Calculated properties

We ran DFT (PBEsol) on ZrCuSi (zirconium copper silicide) in Pnma and found that its calculated band gap is 0.0 eV.